At the r²SCAN+rVV10 level, K2S2O7 (C2) shows a density of 2.42 g/cm³, an energy above competing phases of 32 meV/atom and a cohesive energy of 4.36 eV/atom. When K2S2O7 (C2/c) is measured, the density is 2.512 g/cm³ (298 K).
According to r²SCAN+rVV10, LaNBr (C2/m, No. 12) has a density of 5.47 g/cm³, an energy above competing phases of 83 meV/atom and a cohesive energy of 5.31 eV/atom.
According to PBE, Y₆NiAl₂ (Immm, No. 71) has a density of 4.50 g/cm³, an energy above competing phases of 8 meV/atom, a cohesive energy of 4.39 eV/atom and a states at Fermi level of 0.89 per eV per atom.
According to r²SCAN+U, FeVO4·H2O (C2/c) has a density of 3.20 g/cm³ and an energy above competing phases of 24 meV/atom. Measurements on Fe2(V2O8)(H2O)2 (schubnelite, P-1) find a density of 3.28 g/cm³.
According to PBE, CaSc2SnO6 (P-1) has a density of 4.35 g/cm³, an energy above competing phases of 31 meV/atom and a cohesive energy of 6.07 eV/atom.
At the r2SCAN level, CaMgRh₄B₄ (F222, No. 22) shows a density of 6.19 g/cm³, an energy above competing phases of 56 meV/atom, a cohesive energy of 5.59 eV/atom and a states at Fermi level of 0.13 per eV per atom.
At the r²SCAN+U level, CrF₂ (Immm, No. 71) shows a density of 3.92 g/cm³ and an energy above competing phases of 79 meV/atom. In experiments on CrF2 (P21/c), the density is 3.79 g/cm³ (298 K).
At the PBE level, Nb₂MoB₂ (Cmmm, No. 65) shows a density of 8.14 g/cm³, an energy above competing phases of 48 meV/atom, a cohesive energy of 7.18 eV/atom and a states at Fermi level of 0.32 per eV per atom.
At the r2SCAN level, NaSr2TcH6 (Fm-3m) shows a density of 4.17 g/cm³, an energy above competing phases of -42 meV/atom and a cohesive energy of 3.03 eV/atom.
At the PBE+D3 level, NbSCl₃ (C2/c, No. 15) shows a density of 3.15 g/cm³.
According to r²SCAN+rVV10, VReO₆ (P2₁, No. 4) has a density of 5.83 g/cm³, an energy above competing phases of 3 meV/atom and a cohesive energy of 5.77 eV/atom.
According to PBE, LiCrS2 (P-3m1) has a density of 3.27 g/cm³, an energy above competing phases of -59 meV/atom and a cohesive energy of 3.99 eV/atom. Experiment gives it a density of 3.26 g/cm³ (ordered NiAs type, X-ray density, X-ray diffraction).